DFT results

amorphous HfO2 with 6.7 OH per nm², reaction Hf(NEtMe)4 → HfC12H32N4(H)* (in which the surface's O-H bond parts, with what it took from the surface in brackets; Hf(NEtMe)4 = tetrakis(ethylmethylamido)hafnium) at a full inhibitor layer of trimethoxy(propyl)silane (bound by Si(nPr)(OMe)3 + H* → SiC5H13O2* + CH4O; 2.5 per nm²), less one molecule per cell,, 1.19 nm² cell, gas at 10 Pa
functional: transition-state theory on r²SCAN+rVV10
remark: not checked against measurements; crowded by its periodic images; one patch of a glass that a learned potential made; with estimated vibrations
activation energy for reaction out of the adsorbed state from the Arrhenius equation at 250 °C: 0.28 eV
log10 of forward reaction events per site per second at 250 °C, disregarding the reverse reaction: 0.4